First-principles data

NbO [Pm$\bar{3}$m], +2% biaxial strain in the (110) plane
functional: PBEsol+DMFT
maximum dynamically screened moment of a d shell in the paramagnetic state: 0.141 μB
largest instantaneous d-shell magnetic moment: 1.589 μB
quasiparticle mass renormalisation: 1.144

Cu$_2$Co$_2$PtNi [P4/mmm]
functional: PBEsol+DMFT
maximum dynamically screened moment of a d shell in the paramagnetic state: 1.483 μB
largest instantaneous d-shell magnetic moment: 1.824 μB
quasiparticle mass renormalisation: 4.651

V$_2$Pt$_3$Pd [Pmm2]
functional: PBEsol+DMFT
maximum dynamically screened moment of a d shell in the paramagnetic state: 0.385 μB
largest instantaneous d-shell magnetic moment: 1.958 μB
quasiparticle mass renormalisation: 1.302

CdCu$_3$O$_4$ [R3m]
functional: PBEsol+DMFT
maximum dynamically screened moment of a d shell in the paramagnetic state: 0.941 μB
largest instantaneous d-shell magnetic moment: 0.976 μB